TASK on r²SCAN geometries predicts that bulk ZnSe (F-43m) in which N substitutes for 6.25% of the Se (N_N = 1.4×10²¹ cm⁻³) (periodic array of neutral dopants, at the undoped r2SCAN lattice, no spin-orbit coupling) (remark: not checked against measurements) has an E$_{V}$ − E$_{F}$ of 0.208 eV and an E$_{C}$ − E$_{F}$ of 2.705 eV.
r²SCAN gives crystalline Si$_{3}$Ge (P-4m2) with 1.9×10²⁰ cm⁻³ of Ga impurities at 0.521% Si-site occupancy (ordered alloy, periodic array of neutral dopants, site beside 2 Si and 2 Ge, at the undoped r2SCAN lattice, site symmetry mm2, no spin-orbit coupling) (remark: not checked against measurements; another form is close in energy, and other methods may prefer it) an E$_{V}$ − E$_{F}$ of 0.111 eV and an E$_{C}$ − E$_{F}$ of 0.632 eV.
TASK on r²SCAN+rVV10 geometries predicts that Ta-doped 2H-MoS$_{2}$ (P63/mmc) with 3.12% of Mo sites substituted (5.8×10²⁰ cm⁻³) (bulk layered crystal, periodic array of neutral dopants, at the undoped r2SCAN+rVV10 lattice, no spin-orbit coupling) (remark: not checked against measurements) has an E$_{F}$ depth below E$_{V}$ (undoped host in the RBA, same hole density p) of 0.335 eV and a rigid-band density of states at the Fermi level of the undoped host at the same hole concentration of 2.8e+21 per eV per cm³.
LAK on r²SCAN geometries predicts that crystalline GaAlAs$_{2}$ (P-4m2) with 3.4×10²⁰ cm⁻³ of Si impurities at 1.56% As-site occupancy (ordered alloy, periodic array of neutral dopants, at the undoped r2SCAN lattice, no spin-orbit coupling) (remark: not checked against measurements) has a penetration of the Fermi level into the valence band of the impurity-free host with as many holes in a uniform negative background of 0.120 eV.
LAK on r²SCAN+rVV10 geometries predicts that Nb-doped 2H-MoTe$_{2}$ (P63/mmc) with 2% of Mo sites substituted (2.6×10²⁰ cm⁻³) (bulk layered crystal, periodic array of neutral dopants, at the undoped r2SCAN+rVV10 lattice, no spin-orbit coupling) (remark: not checked against measurements; the sampled k-points may miss some valleys) has a penetration of the Fermi level into the valence band of the impurity-free host with as many holes in a uniform negative background of 0.081 eV.
r²SCAN gives bulk AlAs (F-43m) in which Mg substitutes for 6.25% of the Al (N_Mg = 1.4×10²¹ cm⁻³) (periodic array of neutral dopants, at the undoped r2SCAN lattice, no spin-orbit coupling) (remark: not checked against measurements) an E$_{V}$ − E$_{F}$ of 0.189 eV and an E$_{C}$ − E$_{F}$ of 1.978 eV.
TASK on r²SCAN geometries predicts that ZnTe (F-43m) with Na on 1.56% of the Zn sites (2.8×10²⁰ cm⁻³) (periodic array of neutral dopants, at the undoped r2SCAN+rVV10 lattice, no spin-orbit coupling) (remark: not checked against measurements) has an E$_{F}$ depth below E$_{V}$ (undoped host in the RBA, same hole density p) of 0.104 eV and a rigid-band density of states at the Fermi level of the undoped host at the same hole concentration of 4.1e+21 per eV per cm³.
HSE06 on r²SCAN geometries gives crystalline GaAlAs$_{2}$ (P-4m2) with 6.8×10²⁰ cm⁻³ of Si impurities at 3.12% As-site occupancy (ordered alloy, periodic array of neutral dopants, at the undoped r2SCAN lattice, no spin-orbit coupling) (remark: not checked against measurements) an E$_{V}$ − E$_{F}$ of 0.186 eV and an E$_{C}$ − E$_{F}$ of 1.917 eV.